Calculations on the (11-20) face of NiCo₂Hf₃Si₃ (P3m1) (3.9 Å film) with HSE06 (remark: doubtful: it includes the strain energy of another functional's geometry) yield a surface energy of 1.8 J m⁻².
Calculations on Rh substituting for Co in CoPdP (P4/nmm) (1 in 8) with PBEsol yield a substitution energy of 0.2 eV.
With r²SCAN, we obtain for Mg15PdC8 (F-43m) a length of lattice vector a of 10.84 Å.
Calculations on a neutral Mo self-interstitial (Moᵢ) in Mo₃WSe₈ (Imm2) (24-atom cell, from the pure elements) with MACE-MPA-0 (machine-learned potential) (remark: doubtful: it includes the strain energy of another functional's geometry) yield a formation energy E_f of 2.3 eV.
With PBEsol, we obtain for the (10-10) face of Pd₄Sc₃Mg₂ (P-3m1) (7.9 Å film) a density of states within about 0.2 eV of the Fermi energy of 0.825 states/eV per atom.
With PET-OMat-S+D3(BJ) (machine-learned potential), we obtain for Zr substituting for La in LaPbO2Cl (P21/m) (1 in 6) a substitution energy of 1.1 eV.
Calculations on Pb substituting for Al in BeGaAlSe4 (I-4) (1 in 8) with HSE06 yield a substitution energy of 2.7 eV.
With PBEsol, we obtain for Ag₂YLa (Fm-3m) a V/N of 25 Å^3/atom.
With r²SCAN+rVV10, we obtain for a Pt dopant on a Pd site (Pt_Pd) (site 3 of 7) in Pd₁₃Fe₃ (Amm2) (1 in 26) (remark: doubtful: it includes the strain energy of another functional's geometry) a substitution energy of -0.1 eV.
Calculations on a Ge dopant on a P site (Ge_P) in RuSrP₂O₈ (C2/m) (1 in 6) with r²SCAN yield a net magnetic moment of the simulation cell (spin only) of 7 Bohr magnetons and a max. atomic spin moment ms of 1.424 Bohr magnetons.
With PBEsol, we obtain for La2AgSn2 (P4/mbm) a V/N of 28 Å^3/atom.
With PET-MAD-S 1.6 (machine-learned potential), we obtain for Al₂V₃C (P4₁32) a formation enthalpy of -0.5 eV/atom.
With MACE-MPA-0 (machine-learned potential), we obtain for Al₃Ag₃Co (R3m) an incompressibility of 94 GPa.
Calculations on a 2D sheet of Sb₂AsS₂ (C2/m) (1 layer) with HISS+SOC yield a calculated electronic band gap of 1.7 eV.
Calculations on the (100) face of H₂MnOCl₂ (Pnma) (8.9 Å film) with HSE12 yield an IP of 7.3 eV.
With PBEsol, we obtain for Pd₃MoSe₈ (R-3) a calculated electronic band gap of 0.0 eV.
Calculations on a neutral vacant N site (Vac_N) (site 4 of 6) in Al₃MoW₂N₆ (P3m1) (48-atom cell, from the pure elements) with PBEsol yield a formation energy E_f of 2.2 eV.
With HISS, we obtain for a Nb dopant on a Hf site (Nb_Hf) (next to 6 Te) in ZrHf₂SeTe₅ (P3m1) (1 in 8) a density of states within about 0.4 eV of the Fermi energy of 0.182 states/eV per atom.
Calculations on Si substituting for As in BaZrAs2O8 (P-3) (1 in 6) with TASK yield a net magnetic moment of the simulation cell (spin only) of 0.998 Bohr magnetons and a max. atomic spin moment ms of 0.464 Bohr magnetons.
With HSEsol, we obtain for Ca3Mg4Ge4 (C2/m) a density of states within about 0.4 eV of the Fermi energy of 0.100 states/eV per atom.
With r²SCAN, we obtain for the (001) surface of Cu3Nb2O8 (P-1) (5.8 Å film) (remark: not the ground state) a max. atomic spin moment ms of 0.669 Bohr magnetons.
With r²SCAN+D3(BJ), we obtain for a neutral vacant O site (Vac_O) in Zr₄C₂NO (R-3m) (32-atom cell) a density of states within about 0.4 eV of the Fermi energy of 0.291 states/eV per atom.
Calculations on Al2S3 (R-3c) with r²SCAN yield an incompressibility of 107 GPa.
Calculations on a neutral vacant Ir site (Vac_Ir) in Co₃Ir₃MoW (P-6m2) (24-atom cell) with OFR2 (remark: doubtful) yield a net magnetic moment of the simulation cell (spin only) of 5.108 Bohr magnetons.